Q: What does RPBE//r2SCAN+rVV10 give for the removal of one surface atom as GeCl(g) on Ge(110):H (one H per top Ge atom) after 0.7 nm⁻² of the H is displaced by Cl (periodic surface cell, 1.36 nm² in area) (remark: not checked against measurements; an upper bound)?
A: The removal energy (at the easiest site found, with any ligands taken from the surface) is 3.21 eV.

Task: estimate the HSE06//r2SCAN+rVV10 result for the removal of one surface atom as TiF4(g) on fluorinated TiO<sub>2</sub>(anatase)(001), 4.7 nm⁻² terminal F, loaded with 1.6 nm⁻² HF (periodic surface cell, 1.28 nm² in area) (remark: not checked against measurements; a rebuilt layer, which a real surface needn't reach; an upper bound).
Answer: removal energy (at the easiest site found, with any ligands taken from the surface) 2.57 eV

Task: estimate the HSE06//r2SCAN+rVV10 result for the removal of one surface atom as AsH3(g) on initially clean GaAs(110) after adsorption of 4.4 H atoms per nm² (periodic surface cell, 1.35 nm² in area) (remark: not checked against measurements; an upper bound).
Answer: removal energy (at the easiest site found, with any ligands taken from the surface) 2.45 eV

Task: estimate the RPBE//r2SCAN+rVV10 result for the removal of one surface atom as SiF4(g) on a-Si<sub>2</sub>N<sub>2</sub>O with NH<sub>2</sub>, OH and NH at 1.7, 3.4 and 3.4 per nm² respectively, after adsorption of 6.8 HF per nm² (periodic surface cell, 1.18 nm² in area) (remark: not checked against measurements; a rebuilt layer, which a real surface needn't reach; an upper bound; one patch of a glass that a learned potential made; the starting surface has a lower form).
Answer: removal energy (at the easiest site found, with any ligands taken from the surface) 1.29 eV

Task: estimate the RPBE//r2SCAN+rVV10 result for the removal of one surface atom as TaF5(g) on initially bare cubic TaN(100), after replacing 2.6 N per nm² by 3 F each (0.77 nm² cell) (remark: not checked against measurements; an upper bound; r2SCAN+rVV10's magnetism here may be an artefact; the starting surface has a lower form).
Answer: removal energy (at the easiest site found, with any ligands taken from the surface) 0.93 eV

Task: estimate the r2SCAN+rVV10 result for the removal of one surface atom as CCl2(g) on diamond(100)(2×1) + 11.9 Cl/nm², adsorbed on the bare symmetric-dimer surface (periodic surface cell, 1.01 nm² in area) (remark: not checked against measurements; an upper bound; r2SCAN+rVV10's magnetism here may be an artefact).
Answer: removal energy (at the easiest site found, with any ligands taken from the surface) 5.19 eV

Task: estimate the RPBE//r2SCAN+rVV10 result for the removal of one surface atom as NbO2(g) on O-exchanged, initially bare NbN(100) (10.3 N nm⁻² replaced) (periodic surface cell, 0.78 nm² in area) (remark: not checked against measurements; a rebuilt layer, which a real surface needn't reach; an upper bound).
Answer: removal energy (at the easiest site found, with any ligands taken from the surface) 4.77 eV

Q: What does r2SCAN+rVV10 give for the removal of one surface atom as AlF3(g) on AlN(10-10) (one NH<sub>2</sub> per top Al, one H per top N) after HF adsorption of 8.6 nm⁻² (periodic surface cell, 0.93 nm² in area) (remark: not checked against measurements; a rebuilt layer, which a real surface needn't reach; an upper bound)?
A: The removal energy (at the easiest site found, with any ligands taken from the surface) is 4.64 eV.

Q: What does rev-vdW-DF2//r2SCAN+rVV10 give for the removal of one surface atom as AlI3(g) on aluminum (100) surface, bare before adsorption, with 3.1 × 10¹⁴ I atoms/cm² adsorbed (periodic surface cell, 1.27 nm² in area) (remark: not checked against measurements; a rebuilt layer, which a real surface needn't reach; an upper bound)?
A: The removal energy (at the easiest site found, with any ligands taken from the surface) is 1.89 eV.

Q: What does r2SCAN+rVV10 give for the removal of one surface atom as W(g) on W(110) + 0.5 ML O (2×1, 3-fold hollow) + 3.5 Cl(ads) per nm² (periodic surface cell, 1.13 nm² in area) (remark: not checked against measurements; an upper bound)?
A: The removal energy (at the easiest site found, with any ligands taken from the surface) is 9.69 eV.

Task: estimate the rev-vdW-DF2//r2SCAN+rVV10 result for the removal of one surface atom as Ag(g) on initially bare Ag(111), after adsorbing 1.2 F per nm² (0.86 nm² cell) (remark: not checked against measurements; an upper bound).
Answer: removal energy (at the easiest site found, with any ligands taken from the surface) 3.27 eV

Q: What does r2SCAN+rVV10 give for the removal of one surface atom as CuF(g) on copper (100) surface, bare before adsorption, with 11.8 × 10¹⁴ F atoms/cm² adsorbed (periodic surface cell, 1.01 nm² in area) (remark: not checked against measurements; a rebuilt layer, which a real surface needn't reach; an upper bound)?
A: The removal energy (at the easiest site found, with any ligands taken from the surface) is 3.67 eV.

Task: estimate the r2SCAN+rVV10 result for the removal of one surface atom as H2O(g) on HCl-exposed hydroxylated m-ZrO<sub>2</sub>(001) (starting surface 7.5 bridging OH/nm², HCl uptake 7.5 per nm²) (periodic surface cell, 1.07 nm² in area) (remark: not checked against measurements; a rebuilt layer, which a real surface needn't reach; an upper bound).
Answer: removal energy (at the easiest site found, with any ligands taken from the surface) 1.33 eV

Q: What does HSE06//r2SCAN+rVV10 give for the removal of one surface atom as H2O(g) on initially clean rutile GeO<sub>2</sub>(110) with 1.9 adsorbed HF molecules per nm² (periodic surface cell, 1.07 nm² in area) (remark: not checked against measurements; an upper bound; sensitive to the slab's thickness)?
A: The removal energy (at the easiest site found, with any ligands taken from the surface) is 3.58 eV.

Task: estimate the RPBE//r2SCAN+rVV10 result for the removal of one surface atom as RuCl4(g) on initially bare Ru(10-10), after adsorbing 17.4 Cl per nm² (0.92 nm² cell) (remark: not checked against measurements; a rebuilt layer, which a real surface needn't reach; an upper bound; its electronic state is in doubt).
Answer: removal energy (at the easiest site found, with any ligands taken from the surface) -1.02 eV

Q: What does rev-vdW-DF2//r2SCAN+rVV10 give for the removal of one surface atom as Au(g) on gold (100) surface, bare before adsorption, with 3.0 × 10¹⁴ I atoms/cm² adsorbed (periodic surface cell, 1.34 nm² in area) (remark: not checked against measurements; an upper bound)?
A: The removal energy (at the easiest site found, with any ligands taken from the surface) is 3.36 eV.